[r2SCAN] La5Bi4Sb in Immm: formation energy per atom = -1.37 eV per atom
[PBEsol+D3(BJ)] Cs2KInCl6 in Fm-3m, (110) surface, 11.5 Å film (remark: doubtful: it includes the strain energy of another functional's geometry): surface energy per unit area = 0.29 J/m2